DFT results

When the (110) surface of ZrTi2Ru3 [P4/mmm] (8.8 Å film) is calculated with GAM, the workfunction is 4.20 eV.

When a (010)-oriented orthorhombic Rh5 Sn1 surface [Cmmm] (11.6 Å thick) is calculated with DFT-PBEsol, the workfunction is 5.06 eV.